{"compound": "zinc-blende InP", "space_group": "F-43m", "system": "interstitial F, charge -1, no free-carrier scattering, 1e20 defects/cm³", "method": "PBEsol (partly with r2SCAN force constants) + T-matrix and Boltzmann transport", "remark": "the same calculation in r2SCAN missed its lab check on dopants that give free carriers; the defect's scattering is probably a little low", "lattice thermal conductivity at 300 K with a boundary scattering length of 20 nm [W/(m·K)]": 3.95, "lattice thermal conductivity at 300 K with a boundary scattering length of 100 nm [W/(m·K)]": 9.01, "lattice thermal conductivity at 300 K with a boundary scattering length of 1000 nm [W/(m·K)]": 18.7}
{"compound": "B1 MgO", "system": "Sr replacing Mg (Sr_Mg), uncharged defects, concentration 1×10^20 cm^-3", "method": "PBEsol (partly with r2SCAN force constants) + T-matrix and Boltzmann transport", "remark": "the same calculation in r2SCAN missed its lab check", "lattice thermal conductivity at 300 K with a boundary scattering length of 20 nm [W/(m·K)]": 16.2, "lattice thermal conductivity at 300 K with a boundary scattering length of 100 nm [W/(m·K)]": 24.3, "lattice thermal conductivity at 300 K with a boundary scattering length of 1000 nm [W/(m·K)]": 31.7}
{"compound": "diamond cubic Si", "space_group": "Fd-3m", "system": "As interstitial (Asᵢ), q = +1, without phonon-carrier scattering", "method": "r2SCAN + T-matrix and Boltzmann transport", "remark": "this method missed its lab check on dopants that give free carriers; rough, as it's largely extrapolated to long waves", "lattice thermal conductivity κL (300 K, 1e21 defects/cm³) [W/(m·K)]": 18.8}
{"compound": "zincblende GeSi", "system": "Ca replacing Si (Ca_Si), ordered approximant, 1e20 defects/cc, charge state 0, Ca in its relaxed off-site position", "method": "r2SCAN + T-matrix and Boltzmann transport", "remark": "this method missed its lab check; rough, as its electronic state depends on the k-points; the real, disordered material conducts heat much less well; rough, as an atom is too loosely held to be harmonic; sensitive to a small gap between the defect's levels", "phonon thermal conductivity at 300 K with the defect's mass mismatch but unchanged force constants [W/(m·K)]": 123, "LTC at 300 K with the defect modelled solely by changes in interatomic force constants [W/(m·K)]": 29.1}
{"compound": "beta-SiC", "system": "Cd replacing Si (Cd_Si), q = -2, without phonon-carrier scattering", "method": "r2SCAN + T-matrix and Boltzmann transport", "remark": "this method missed its lab check on dopants that give free carriers; the defect's scattering is probably a little low; may not be converged in the phonon mesh", "κ_lat(300 K) at a defect concentration of 1×10¹⁷ cm⁻³ [W/(m·K)]": 500, "phonon heat conductivity for 1 × 10¹⁸ defects per cubic centimetre at 300 K [W/(m·K)]": 472, "lattice thermal conductivity κl (300 K, 1e19 defects/cm³) [W/(m·K)]": 383, "phononic thermal conductivity at 300 K with 1 × 10²⁰ defects per cubic centimeter [W/(m·K)]": 206}
{"compound": "zincblende GaAs", "system": "C replacing As (C_As), q = -1, without phonon-carrier scattering", "method": "HSE06 (partly with r2SCAN force constants) + T-matrix and Boltzmann transport", "remark": "the same calculation in r2SCAN missed its lab check on dopants that give free carriers; the defect's scattering is probably a little low", "κ_lat(300 K) at a defect concentration of 1×10¹⁷ cm⁻³ [W/(m·K)]": 46.2, "phonon heat conductivity for 1 × 10¹⁸ defects per cubic centimetre at 300 K [W/(m·K)]": 45.9, "lattice thermal conductivity κl (300 K, 1e19 defects/cm³) [W/(m·K)]": 43.5, "phononic thermal conductivity at 300 K with 1 × 10²⁰ defects per cubic centimeter [W/(m·K)]": 32.9, "lattice thermal conductivity κL (300 K, 1e21 defects/cm³) [W/(m·K)]": 16.5}
{"compound": "ZnInGaO₄ (zinc indium gallium oxide)", "space_group": "R3m", "system": "Ge replacing Ga (Ge_Ga), modeled as ordered, 1 x 10^20 defects per cm^3 of charge +1, ignoring phonon scattering by free carriers, mean over all directions", "method": "HSE06 (partly with r2SCAN force constants) + T-matrix and Boltzmann transport", "remark": "the same calculation in r2SCAN missed its lab check on dopants that give free carriers; the defect's scattering is probably a little low; the real, disordered material conducts heat much less well", "lattice thermal conductivity at 300 K with a boundary scattering length of 20 nm [W/(m·K)]": 5.76, "lattice thermal conductivity at 300 K with a boundary scattering length of 100 nm [W/(m·K)]": 10.5, "lattice thermal conductivity at 300 K with a boundary scattering length of 1000 nm [W/(m·K)]": 17.8}
{"compound": "zincblende InAs", "system": "Sc replacing In (Sc_In), uncharged defects, concentration 1×10^20 cm^-3", "method": "PBEsol (partly with r2SCAN force constants) + T-matrix and Boltzmann transport", "remark": "the same calculation in r2SCAN missed its lab check; the host's gap nearly or wholly closes in this functional", "lattice thermal conductivity at 300 K with a boundary scattering length of 20 nm [W/(m·K)]": 2.60, "lattice thermal conductivity at 300 K with a boundary scattering length of 100 nm [W/(m·K)]": 4.76, "lattice thermal conductivity at 300 K with a boundary scattering length of 1000 nm [W/(m·K)]": 8.13}
{"compound": "3C-GaP", "system": "Zn replacing Ga (Zn_Ga), [defect] = 1×10²⁰ cm⁻³, q = -1, ignoring scattering from mobile carriers", "method": "PBEsol (partly with r2SCAN force constants) + T-matrix and Boltzmann transport", "remark": "the same calculation in r2SCAN missed its lab check on dopants that give free carriers; the defect's scattering is probably a little low", "lattice thermal conductivity at 300 K with a boundary scattering length of 20 nm [W/(m·K)]": 7.78, "lattice thermal conductivity at 300 K with a boundary scattering length of 100 nm [W/(m·K)]": 20.3, "lattice thermal conductivity at 300 K with a boundary scattering length of 1000 nm [W/(m·K)]": 50.1}
{"compound": "cubic BAs", "space_group": "F-43m", "system": "Hf replacing B (Hf_B), off-centre Hf configuration, q = +1, n_def = 1 × 10^20 cm^-3, phonon–electron scattering omitted", "method": "HSE06 (partly with r2SCAN force constants) + T-matrix and Boltzmann transport", "remark": "the same calculation in r2SCAN missed its lab check on dopants that give free carriers; from a small supercell, whose images affect the defect strongly", "phonon thermal conductivity at 300 K with the defect's mass mismatch but unchanged force constants [W/(m·K)]": 127, "LTC at 300 K with the defect modelled solely by changes in interatomic force constants [W/(m·K)]": 118}
{"compound": "cubic In₂O₃", "system": "Sr replacing In (Sr_In), In position of site symmetry S₆, defect charge -1, defect density 1E20/cm³, electron-phonon scattering not included", "method": "r2SCAN + T-matrix and Boltzmann transport", "remark": "this method missed its lab check on dopants that give free carriers; the defect's scattering is probably a little low", "lattice thermal conductivity at 300 K with a boundary scattering length of 20 nm [W/(m·K)]": 3.59, "lattice thermal conductivity at 300 K with a boundary scattering length of 100 nm [W/(m·K)]": 5.80, "lattice thermal conductivity at 300 K with a boundary scattering length of 1000 nm [W/(m·K)]": 9.67}
{"compound": "wurtzite ZnO", "space_group": "P63mc", "system": "Hf on Zn's site, charge +2, no free-carrier scattering, 1e20 defects/cm³", "method": "r2SCAN + T-matrix and Boltzmann transport", "remark": "this method missed its lab check on dopants that give free carriers; the defect's scattering is probably a little low; the change in the bonds probably reaches beyond the atoms calculated", "in-plane (⊥ c) lattice thermal conductivity at 300 K [W/(m·K)]": 25.0, "phonon thermal conductivity parallel to the c-axis at T = 300 K [W/(m·K)]": 24.6}